Simulation summary

| crystal | symmetry | case | method | remark | result |
|---|---|---|---|---|---|
| two-atom system of uncharged Si and Ag in free space | - | different orbitals for different spins, lowest state found | scalar-relativistic r2SCAN | - | net number of unpaired electrons at 1.2 Å 3; net number of unpaired electrons at 1.3 Å 3; net number of unpaired electrons at 1.4 Å 3; net number of unpaired electrons at 1.5 Å 3; net number of unpaired electrons at 1.6 Å 1; net number of unpaired electrons at 1.8 Å 1 |
| 4H-SiC | P6_3mc | substitutional Cu on the Si site (CuSi), at the h site of Si, total magnetic moment 3 μ_B for q = 0 and 2 μ_B for q = -1 | HISS | such barriers missed their lab check, and real ones can be far lower | classical hole trapping barrier from configuration-coordinate potential energy curves, defect charge -1 before capture 1.43 eV; Eb (Marcus), hole capture, q = -1 1.25 eV |
| amorphous Ti54Si36N10 | - | melt-quenched, atoms at rest | r2SCAN + Kubo-Greenwood on PBEsol geometries | this method missed its lab check on glasses; a learned potential made the glass | resistivity at 0 K 213 micro-ohm cm |
| ZnInGaO4 | R3m | substitutional Er on the Zn site (ErZn), ordered structure, +1 charge state | GGA-PBEsol | its small supercell probably lowers the symmetry | d(Er–O) for the 3 closest O atoms 2.11 Å; Er–O bond-stretching force constant (3 nearest O neighbours) 10.1 eV/Å²; 4th shortest Er–O interatomic distance 2.11 Å; spring constant along the line from erbium to the 4th closest oxygen atom 10.5 eV/Å²; 5th shortest Er–O interatomic distance 2.37 Å; spring constant along the line from erbium to the 5th closest oxygen atom 1.6 eV/Å² |
| dissociation of an isolated TiCl(NH2)3 molecule into Ti(NH2)3 and Cl⁻ upon capture of a free electron | - | - | B2GP-PLYP-D3(BJ)//ωB97X-D3(BJ) | not checked against measurements | thermochemical threshold at 0 K 1.12 eV |
| monoclinic ZrO2 | P2_1/c | Ag at an interstitial site (Ag(i)) | G0W0 from r2SCAN + r2SCAN relaxation energies | a lower state may be missing; less sure for a partly filled d or f shell; an unsure finite-size correction; the host's gap may be too narrow; not converged with the cell's size; not checked against measurements | charge-state transition level (2+/3+) referenced to the VBM 1.16 eV |
| gaseous B(NH3) | - | name: ammineboron | ωB97M-V without VV10//ωB97X-D3(BJ) | not checked against measurements | rotationally averaged electronic polarisability in the static limit 7.28 Å³ |
| SiO2/Si(001) (model 2) | - | Si dangling bond (backed by three Si, a centre of the Pb family) near the interface, 1.2 Å into the Si from interface 2, total charge 0, reaction: Si-H + H2O → Si-OH + H2 | RPBE | one path at one site in one model; a route with other bond changes is lower; not checked against measurements | forward barrier height 1.73 eV; Ea,rev 2.03 eV |
| one Cu atom on free-standing monolayer 1T-PtSe2 with one Se vacancy in the upper face | - | where it lands from above, in a periodic sheet of 47 atoms | HSE06+rVV10 on r2SCAN+rVV10 geometries | - | E_HOMO vs. vacuum level on the side with the atom -5.23 eV; lowest unoccupied molecular orbital (LUMO) energy with respect to the vacuum on the atom's side of the sheet -4.60 eV |
| (2×2)-O/Ru(0001) (0.25 ML, hcp hollow) | - | surface Ru atom (bonded to 9 Ru, and to O of the adsorbate; 1.2 Å below the adsorbate-free surface's top heavy atom) beside intact adsorbed MeSO3H, at a coverage of 0.99/nm² | PBEsol ΔSCF on r2SCAN+rVV10 geometries | its lab check passed, but had no case like this; at best metastable, as a reacted form is lower | Ru 3d5/2 binding energy (referenced to the Fermi level, calibrated to one measured line) 279.77 eV; EB(Ru 3d5/2) − EB(substrate Ru 3d5/2) -0.22 eV |
| adsorbed MoOBr2 on Mo(110) with preadsorbed C at 8.9 atoms/nm² | - | slab area 1.12 × 10⁻¹⁴ cm² per cell | RPBE//rev-vdW-DF2 | the same calculation in rev-vdW-DF2 missed its lab check on clean surfaces; the surface itself rearranges; the layer rearranges into a higher form than its reference, and a lower one may exist; an adsorbed state may be short-lived; the layer has a lower arrangement that the search missed; may include a further rebuilding of the surface | ΔE_ads (negative for stable adsorption) -4.35 eV |
| uncovered Al(100) substrate | - | recoil ejection of Al from the surface, Al PKA (outermost, 8 Al–Al bonds to the surface), E_PKA = 4.473 eV at 0° to the outward normal, 1.27 nm² cell, 0 K, 1 trajectory | r2SCAN molecular dynamics | - | atomic-sphere-projected spin magnetic moment of the aluminum at 83.69 fs into the trajectory 0.00 μB; atomic-sphere-projected spin magnetic moment of the aluminum at 105.64 fs into the trajectory 0.00 μB |
| low-temperature LaIr2Si2 | - | crystal structure from r2SCAN | PBEsol + Boltzmann transport with a constant mean free path | the same calculation in r2SCAN missed its lab check; so anisotropic that a polycrystal's value can lie far from the mean | nH(295 K) from the magnitude of the mean Hall coefficient 2.72 ×10²² cm⁻³; Hall mobility per nanometre of carrier mean free path (T = 295 K) 1.25 cm2/V·s |
| wurtzite Al0.75Sc0.25N in which Mg replaces 18.8% of the cations and 6.25% of the N sites are left vacant for charge compensation | - | zero external stress, random alloy modelled by one Al27Sc12Mg9N45 SQS | r2SCAN+rVV10 | - | mean Al charge state from Bader partitioning, positive for electron loss 2.49 e; mean Mg charge state from Bader partitioning, positive for electron loss 1.68 e; mean Sc charge state from Bader partitioning, positive for electron loss 1.88 e; mean N charge state from Bader partitioning, positive for electron loss -2.33 e |
| InAl3P4 | P-43m | substitutional Ag on the Al site (AgAl), ordered alloy | r2SCAN meta-GGA | this charge state isn't settled | shortest Ag–P bond length, q = 0 2.47 Å; displacement of Ag from the lattice site in charge state 0 0.03 Å |
| reaction NbFCl3(g) + e⁻ → NbCl3⁻(g) + F(g) | - | - | PBE0-D3(BJ)//ωB97X-D3(BJ) | not checked against measurements | thermochemical threshold at 0 K 3.37 eV |
| calcium-doped Hf0.5Zr0.5O2 in the polar Pca2_1 phase, Ca on 3.12% of cation sites with compensating V_O on 1.56% of O sites | - | (001) thin film under +1% epitaxial strain, equal biaxial, one Zr16Hf15CaO63 SQS supercell, single-domain, Cartesian 1 along the longest lattice vector of the polar cell, 3 along +P with fluorite as the zero of polarization | r2SCAN+rVV10 | not checked against measurements | elastic stiffness C44 85 GPa; elastic stiffness C55 78 GPa; elastic stiffness C66 111 GPa |
| SiO2(101) surface in the α-cristobalite phase with a silanol number of 4.9 OH/nm² (single silanols) | - | etch step (*O)2Si(OH)2 + H2O(g) → (*O)Si(OH)3 + *OH (H2O breaking the Si-O back bond, with a neighbouring group of the surface as the proton's relay; once the site has reacted with 1 H2O), simulation box with 1.63 nm² in-plane area | transition-state theory on RPBE//r2SCAN+rVV10 | r2SCAN+rVV10 missed its lab check on barriers; a higher saddle may lie on the way | log₁₀ of the barrier-crossing rate (s⁻¹ per free site) from the gas phase at 25 °C and 1 Torr -30.5; log₁₀ of the barrier-crossing rate (s⁻¹ per free site) from the gas phase at 250 °C and 1 Torr -17.0; log₁₀ of the barrier-crossing rate (s⁻¹ per free site) from the gas phase at 600 °C and 1 Torr -9.8; log10 of the rate constant in s⁻¹ for reaction from the adsorbed state at 25 °C -24.5; log10 of the rate constant in s⁻¹ for reaction from the adsorbed state at 250 °C -9.1; log10 of the rate constant in s⁻¹ for reaction from the adsorbed state at 600 °C -1.0 |
| two-atom system of uncharged Co and Ni in free space | - | lowest state identified, negative values mean the nickel end is negative | scalar-relativistic r2SCAN | - | dipole moment at R = 2 Å -0.14 D |
| amorphous HfO2 | - | reaction Hf-O + NH3 → Hf-NH2 + H-O of one molecule with one Hf-O bond, at one 1.92 Å bond picked for a low transition state and for a low product, with the attacked Hf bonded to 7 O, and the leaving O to 2 Hf at an angle of 113° to the bond | transition-state theory on r2SCAN+rVV10 | not checked against measurements; a learned potential made the glass; other bonds change too; the search is unsure in glasses with a metal; includes the molecule's move from another atom, where it may react more easily; the attacked bond doesn't fully break; no tunnelling or back reaction | log₁₀ of the elementary-step rate constant in s⁻¹ once the molecule has reached the bond, at 400 °C 8.6; log₁₀ of the elementary-step rate constant in s⁻¹ once the molecule has reached the bond, at 900 °C 10.6 |
| amorphous mixed oxide of indium, gallium and zinc in the atomic proportions 5:1:3 | - | O atom (bonded to 3 In at 2.04 to 2.13 Å), non-defective cell, melt-quench realization 2 | HSE06 on r2SCAN geometries | such values missed their lab check; a learned potential made the glass | ¹⁷O C_Q 5.19 MHz |
| amorphous mixed oxide of indium, gallium and zinc in the atomic proportions 1:3:6 | - | Zn atom (bonded to 4 O; 2.71 Å from the defect) at interstitial H (charge -1; as a hydroxyl; nearest metals Ga at 2.3 Å, Zn at 2.4 Å, Zn at 2.7 Å, Zn at 2.8 Å and In at 3.0 Å) | LAK on r2SCAN geometries | such values missed their lab check; a learned potential made the glass; metals trap two of the electrons, and in HSE06 such forms are almost never as stable as charge +1 | ⁶⁷Zn quadrupole coupling C_Q (eQV_zz/h) 27.2 MHz |
| bond-breaking step that turns adsorbed CH2NH into adsorbed CH2N plus hydrogen adatom on Al/Ni-terminated NiAl(110) | - | - | optB88-vdW//rev-vdW-DF2 | not checked against measurements | surface reaction energy ΔE, each adsorbate in its own cell -0.26 eV |
| aqueous [ZrF(H2O)7]³⁺ | - | dodecahedral, singlet | B3LYP-D4/C-PCM with 12 explicit outer waters | - | average bond distance r(Zr–F) 1.984 Å; average Zr–OH₂ bond length 2.254 Å; hydrogen-bond number NHB (donor: solute, acceptor: outer waters) 12; count of accepted hydrogen bonds from outer-sphere water 1 |
| amorphous In-Ga oxide (In:Ga = 2:1) | - | In atom (bonded to 6 O; 3.58 Å from the defect) at interstitial H (charge +1; as a hydroxyl; nearest metals In at 2.6 Å, In at 2.6 Å, In at 2.9 Å, In at 3.2 Å and Ga at 3.4 Å) | r2SCAN meta-GGA | not checked against measurements; a learned potential made the glass; without the cell's charged background, about 0.2 eV higher per unit of positive charge; with the core hole its sign may differ | In 1s binding energy shift without final-state effects, relative to the In average in the defect-free film -0.19 eV; In 1s BE shift (initial state only, same atom, defective minus pristine) 0.07 eV |
| Si-terminated IrSi(011) slab (axes b < a < c) carrying adsorbed CHCC | - | - | rev-vdW-DF2 | this method missed its lab check | formation energy w.r.t. CH4(g) + H2(g) 5.25 eV |
| TaN | P-6m2 | cleavage fracture on (11-20) planes, WC prototype, cleavage across a 1.47 Å interplanar gap, each surface terminated by both Ta and N | PBEsol on rescaled r2SCAN geometries | not checked against measurements | relaxed cleavage energy (sum over both faces, 1×1 cell) 6.93 J/m²; unrelaxed work of separation (both surfaces combined) 8.10 J/m²; ideal cleavage strength (rigid separation, estimated at the opening where the r2SCAN stress peaks) 66.8 GPa |
| non-crystalline Al2O3 with 7.2 surface OH groups per square nanometer | - | reaction O-H* + MoO2Cl2 → O-MoO2Cl* + HCl at a full inhibitor layer of pyridine (bound by pyridine → pyridine*; 0.9 per nm²), 1.11 nm² surface unit cell, gas-phase pressure of 10 Pa | transition-state theory on r2SCAN+rVV10 | not checked against measurements; one patch of a glass that a learned potential made; the slab has a lower form; with estimated vibrations | log10(net TOF / s⁻¹) at 250 °C, without competing reactions 4.2; log10(net TOF / s⁻¹) at 400 °C, without competing reactions 4.2; log10(net TOF / s⁻¹) at 550 °C, without competing reactions 4.1 |
| *HCN → *CH + *N on CN*-precovered Rh(111), 2.0 CN* nm⁻² | - | slab area 1.01 × 10⁻¹⁴ cm² per cell | harmonic transition-state theory on r2SCAN+rVV10//rev-vdW-DF2 | the same calculation in rev-vdW-DF2 missed its lab check on clean surfaces' barriers; any barrier to entering the layer is left out; the slab's lower magnetic state isn't used | log10 of the probability of reaction per impinging gas molecule at 300 °C, provided the layer does not block it 0.0 |
| gas-phase dissociation BMe(NMe2) → BMe + NMe2 | - | - | ωB97M-V//ωB97X-D3(BJ) | not checked against measurements | dissociation energy at 0 K 4.01 eV |
| Cu | Fm-3m | pair of substitutional manganese (replacing copper) and interstitial nitrogen atoms, cell with 108 lattice sites, defect–defect distance 3.09 Å, 3 bridging host atoms, N 6-fold coordinated to Cu | PBEsol on rescaled r2SCAN geometries | not checked against measurements | binding energy Eb (positive values indicate an attractive interaction) -0.012 eV |
| V_O near the interfaces of a HfO2/SiO2 bilayer on Si(001) | - | 0.1 Å into the amorphous HfO2 from interface 2, the first interface of SiO2 with HfO2, total charge 0, reaction: the O vacancy + H2 → 2 H on its cations | HISS | one path at one site in one model; not checked against measurements | forward barrier height 0.29 eV; Ea,rev 2.28 eV; reaction energy, ΔE -2.00 eV |